According to r²SCAN+rVV10, the point defect Vac<sub>Cu</sub><sup>0</sup> in In<sub>2</sub>CuSe<sub>3</sub>Cl [P1, #1] (vs. pure elements, 35 atoms/cell) (remark: doubtful: it includes the strain energy of another functional's geometry) has a formation enthalpy of 0.97 eV.
At the DFT (PBEsol) level, the point defect Vac<sub>Al</sub><sup>0</sup> (next to 6 Al, 3 Cu and 3 Ni) in Al<sub>2</sub>CuNi<sub>2</sub> [R3m, #160] (vs. pure elements, 35 atoms/cell) shows a formation enthalpy of 1.41 eV.
According to r2SCAN meta-GGA, the point defect Vac<sub>Pd</sub><sup>0</sup> (next to 8 Mg and 6 Pd) in Pd<sub>3</sub>ScMg<sub>2</sub> [P4/mmm, #123] (vs. pure elements, 48 atoms/cell) has a formation enthalpy of 1.49 eV.
According to HSE06 hybrid DFT, the point defect Vac<sub>Ti</sub><sup>0</sup> (site 2 of 3) in Cu<sub>3</sub>CoTi<sub>4</sub> [I4mm, #107] (vs. pure elements, 32 atoms/cell) (remark: doubtful: it includes the strain energy of another functional's geometry) has a formation enthalpy of 2.47 eV.
At the PET-OMat-S (machine-learned potential) level, the point defect H<sub>i</sub><sup>0</sup> in Zn<sub>3</sub>Sr<sub>4</sub>Si [Pmm2, #25] (vs. pure elements, 32 atoms/cell) shows a formation enthalpy of -0.52 eV.
According to r²SCAN+D3(BJ), the point defect Vac<sub>Sn</sub><sup>0</sup> (next to 3 S and 3 Se) in SnTiSSe<sub>3</sub> [P3m1, #156] (vs. pure elements, 36 atoms/cell) has a formation enthalpy of 2.27 eV.
At the N12 level, the point defect Ga<sub>Fe</sub><sup>0</sup> in Ga<sub>2</sub>CoIr<sub>2</sub>FeHf<sub>2</sub> [P-4m2, #115] (vs. pure elements, 32 atoms/cell) (remark: doubtful: it includes the strain energy of another functional's geometry) shows a formation enthalpy of 0.88 eV.
According to r²SCAN+D3(BJ), the point defect Vac<sub>As</sub><sup>0</sup> (6-fold site) in Pd<sub>6</sub>CaAs<sub>4</sub> [P-6m2, #187] (vs. pure elements, 33 atoms/cell) (remark: doubtful: it includes the strain energy of another functional's geometry) has a formation enthalpy of 1.60 eV.
According to rev-vdW-DF2, the point defect Vac<sub>Ca</sub><sup>0</sup> in Al<sub>2</sub>Ca<sub>2</sub>Se<sub>5</sub> [P-3m1, #164] (vs. pure elements, 36 atoms/cell) has a formation enthalpy of 5.87 eV.
At the DFT (PBEsol) level, the point defect Vac<sub>As</sub><sup>0</sup> in CuBaAs [P6<sub>3</sub>/mmc, #194] (vs. pure elements, 24 atoms/cell) shows a formation enthalpy of 3.36 eV.
According to DFT-LDA, a neutral O vacancy (site 1 of 4) in V3NiO8 [C2] (24-atom cell, from the pure elements) (remark: doubtful: it includes the strain energy of another functional's geometry) has a formation enthalpy of 5.38 eV.
According to MACE-MPA-0 (machine-learned potential), a neutral Ti vacancy (next to 3 Cu, 6 Ga and 4 Ti) in Ti3CuGa3 [C2/m] (42-atom cell, from the pure elements) has a formation enthalpy of 1.82 eV.